First-principles data

HSE predicts that hexagonal Zr<sub>3</sub>Ti<sub>3</sub>Sn<sub>2</sub>P [P-62m] has a density of states within about 0.2 eV of the Fermi level of 0.243 states/eV per atom.
HSE gives rhombohedral ordered Sc<sub>0.5</sub>Al<sub>0.5</sub>N [R3m] (uniaxially strained by +3% along [0001]) a calculated band gap of 4.13 eV.